DFT results

| formula | case | functional | remark | avg. absolute ²H QCC (C_Q, 22 sites) [MHz] | minimum magnitude of the ²H quadrupolar coupling constant C_Q over 22 sites [MHz] | upper end of the range of ²H C_Q magnitudes at 22 sites [MHz] | 1σ scatter of absolute ²H C_Q values over 22 sites [MHz] | size of the quadrupole coupling C_Q of ²H (mean over the 6 sites where it's bonded to 1 Ga) [MHz] | size of the quadrupole coupling C_Q of ²H (mean over the 3 sites where it's bonded to 1 Ga and 1 Zn) [MHz] |
|---|---|---|---|---|---|---|---|---|---|
| amorphous phase of InGaZnO4 (270 K/ps quench) | H on metal at an O vacancy holding one H (charge -1; with two electrons trapped on metals) | HSE06 on r2SCAN geometries | such values missed their lab check, which had only other elements; a learned potential made the glass; most sites may ionize in a larger cell; some sites aren't minima in HSE06; most sites include a lasting rearrangement of the glass; most sites are probably less stable than at charge +1 | 0.068 | 0.040 | 0.103 | 0.019 | 0.077 | 0.070 |